Pd₂Mg₈Si in C2/m | r2SCAN meta-GGA | real permittivity ε′ at 633 nm -13 | imaginary part of the relative permittivity at 633 nm 24
Ag₂Ba₄N in P2₁/m | r2SCAN meta-GGA | E_form -0.34 eV atom⁻¹
NaRuP₂O₈ in R3̄ | r²SCAN shifted to the HSE06 gap | refractive index for 589 nm light polarised normal to the c axis 2.71 | refractive index along the c axis at 589 nm 2.48
C12H21NO2 in P-1 | r²SCAN+rVV10 shifted to the HSE06 gap | threshold energy for direct absorption of 1 per micrometer 4.80 eV | calculated optical absorption onset relative to Eg 0.55 eV | threshold energy for direct absorption of 10 per micrometer 5.01 eV | optical absorption coefficient for vertical transitions at a wavelength of 589 nm 0.00 per μm | ideal PCE at 0.5 μm absorber thickness (direct transitions only) 0.0 %